First-principles data

Within vdW-DF3-opt2, BeGeLiNaSe$_{4}$ in No. 82 (remark: doubtful: the cell and its end members may not have kept one structure) is found to have a mixing energy relative to Na$_{2}$BeGeSe$_{4}$ and Li$_{2}$BeGeSe$_{4}$ in the I$\bar{4}$ structure of 12.81 meV/atom.